DFT results

P21/c HfO2 with 6.25% of the cations replaced by La and 6.25% by Ta (on a (001) polar-phase template at 0% epitaxial strain, in its own energetically favored orientation, one Hf28La2Ta2O64 quasirandom configuration) was studied in r²SCAN+rVV10, where its average transverse effective charge Z*T of La equals 4.32 e, its average transverse effective charge Z*T of Hf equals 5.16 e, its average transverse effective charge Z*T of Ta equals 6.22 e and its average transverse effective charge Z*T of O equals -2.59 e.
La-doped monoclinic HfO2 (P21/c) with La on 6.25% of cation sites and charge-compensating vacancies on 1.56% of O sites (on a (111) polar-phase template at +1% epitaxial strain, in its own energetically favored orientation, one Hf30La2O63 quasirandom configuration) was studied in r²SCAN+rVV10, where its average transverse effective charge Z*T of La equals 4.32 e, its average transverse effective charge Z*T of Hf equals 5.14 e and its average transverse effective charge Z*T of O equals -2.58 e.
Within r²SCAN+rVV10, (La, Ta)-codoped t-Hf0.5Zr0.5O2 (P42/nmc) with dopants on 12.5% and 12.5% of cation sites, respectively (cell and ions relaxed to zero stress, single Hf12Zr12La4Ta4O64 SQS cell) (remark: the tetragonal cell is distorted, and is tetragonal only on average; the atoms moved further after the cell was relaxed, which leaves some stress) is found to have an average transverse effective charge Z*T of La of 4.29 e, an average transverse effective charge Z*T of Hf of 5.32 e, an average transverse effective charge Z*T of Zr of 5.41 e, an average transverse effective charge Z*T of Ta of 6.09 e and an average transverse effective charge Z*T of O of -2.66 e.
La,Y-codoped t-ZrO2 (P42/nmc) with 6.25% La and 6.25% Y on the cation sublattice and 3.12% of O sites vacant for charge compensation (cell and ions relaxed to zero stress, single Zr28La2Y2O62 SQS cell) was studied in r²SCAN+rVV10, where its average transverse effective charge Z*T of La equals 4.23 e, its average transverse effective charge Z*T of Zr equals 5.39 e, its average transverse effective charge Z*T of Y equals 4.01 e and its average transverse effective charge Z*T of O equals -2.70 e.